First-principles data

- Ti5Si2Bi2 [Cmce]: r2SCAN absorption of a small sphere in water (400 to 700 nm) 14 μm²/μm³, absorption of a small sphere in water (700 to 1350 nm) 5.8 μm²/μm³
- La4Pt3Au5 [Pm, #6]: r2SCAN bulk modulus 97 GPa
- BiCuRuO5 [C2/c, #15]: r²SCAN+U mean Bader charge (Bi) 2.01 e, mean Bader charge (Cu) 0.97 e, mean Bader charge (Ru) 2.11 e, mean Bader charge (O) -1.02 e
- Ca4Ag3Si [R-3m]: r2SCAN bulk modulus 43 GPa
- BaYAuTe3 [Cmcm, #63]: r²SCAN+rVV10 band centre from the valence band top (filled shells, Te 5s) -11.20 eV, electrons per atom (filled shells, Te 5p) 4.8, band centre from the valence band top (filled shells, Te 5p) -2.68 eV
- Au5Sb4 [I4/m, #87]: r²SCAN+rVV10 formation energy 0.08 eV per atom
- Ti3CrB4 [Pmmm, #47]: r2SCAN mean Bader charge (Ti) 1.43 e, mean Bader charge (Cr) -0.42 e, mean Bader charge (B) -0.97 e
- RbTlThBr6 [P-31c, #163]: r²SCAN+rVV10 electrons per atom (filled shells, Th 5f) 0.6, band centre from the valence band top (filled shells, Th 5f) -1.13 eV, electrons per atom (filled shells, Br 4p) 5.4, band centre from the valence band top (filled shells, Br 4p) -1.44 eV
- Ca5Mg3 [P4/mmm, #123]: r2SCAN plasma frequency 4.64 eV, rms Fermi velocity 5.57 ×10⁵ m/s, resistivity times mean free path 13.8 ×10⁻¹⁶ Ω m², lowest plasma frequency 4.56 eV, highest plasma frequency 4.68 eV, resistivity times mean free path along best axis 13.7 ×10⁻¹⁶ Ω m²
- NiPdNbTe3 [P21/m]: r²SCAN+rVV10 states at the Fermi level per eV per atom of its element (Ni 3d) 0.79, states at the Fermi level per eV per atom of its element (Pd 4d) 0.20, states at the Fermi level per eV per atom of its element (Nb 4d) 0.54, states at the Fermi level per eV per atom of its element (Te 5s) 0.008, states at the Fermi level per eV per atom of its element (Te 5p) 0.33
- Tl3Ho3US8 [R-3m, #166]: HSE06 (remark: 4f levels left out) computed band gap 2.17 eV
- Sc5Pt2Ga5 [C2/m, #12]: r2SCAN mean interband ε2 from 800 to 2500 nm 33
- KTl2PaF8 [I-4m2, #119]: r2SCAN electron density of states mass 45 m_e, effective density of conduction states at 300 K 7.5e+21 per cm³, distance to the next conduction band 0.00 eV, hole mass 4.7 m_e, hole density of states mass 7.4 m_e, effective density of valence states at 300 K 5e+20 per cm³
- Sr5CaTe6 [C2/m]: r²SCAN+rVV10 electrons per atom (filled shells, Te 5s) 1.8, band centre from the valence band top (filled shells, Te 5s) -9.78 eV, electrons per atom (filled shells, Te 5p) 5.4, band centre from the valence band top (filled shells, Te 5p) -1.35 eV
- Li2Cr2TiS6 [C2/m, #12]: HSE06 computed band gap 1.70 eV
- Sr2Au3In6 [P-62m]: r2SCAN elastic constant (C11) 94.7 GPa, elastic constant (C12) 46.3 GPa, elastic constant (C13) 41.6 GPa, elastic constant (C33) 82.4 GPa, elastic constant (C44) 20.0 GPa